Calculated properties

With LC-ωPBE-D3(BJ)/SMD//B3LYP-D4 with no outer waters and a literature proton hydration energy, we obtain for C4H6O5(aq) ⇌ H⁺(aq) + C4H5O5⁻(aq) (ligand, in any protonation state: L-malate) (remark: the same calculation in ωB97M-V/SMD missed its lab check; the method's mean absolute error on like measurements is 3.8 log units) a pKa at 25 °C of 5.5. With ωB97M-V/SMD//B3LYP-D4 with 12 explicit outer waters plus a DLPNO-CCSD(T) correction found without them, we obtain for the reaction [Ta(HPO4)(OH)4(H2O)]⁻(aq) ⇌ [TaO(HPO4)(OH)3(H2O)]²⁻(aq) + H⁺(aq) (ligand, in any protonation state: phosphate) (remark: the same calculation in ωB97M-V/SMD missed its lab check; the method's mean absolute error on like measurements is 1.9 log units) a pKa at 25 °C of -0.1. Calculations on the reaction [TaO(H3SiO4)(OH)3(H2O)]⁻(aq) ⇌ [TaO(H2SiO4)(OH)3(H2O)]²⁻(aq) + H⁺(aq) (ligand, in any protonation state: silicate) with r2SCAN-D4/SMD//B3LYP-D4 with 12 explicit outer waters (remark: the same calculation in ωB97M-V/SMD missed its lab check; the method's mean absolute error on like measurements is 2.6 log units) yield a pKa at 25 °C of 7.3. With r2SCAN-D4/SMD//B3LYP-D4 with 12 explicit outer waters, we obtain for the aqueous equilibrium [Au(C2H3N3)(H2O)]⁺ ⇌ [Au(C2H3N3)(OH)] + H⁺ (ligand, in any protonation state: 1,2,4-triazole) (remark: the same calculation in ωB97M-V/SMD missed its lab check; the method's mean absolute error on like measurements is 2.6 log units) a pKa at 25 °C of 2.8.